Calculated properties

Within MS0, the point defect Sn_As in Ir4La2AsP3 (P-4m2, #115) (site fraction 1/4) (remark: doubtful: it includes the strain energy of another functional's geometry) is found to have a ΔE_sub of 1.53 eV.
Within rVV10, P substituting for Se (site 1 of 3) in Nb2Mo2S5Se3 (P1) (1 in 6) is found to have a ΔE_sub of 1.22 eV.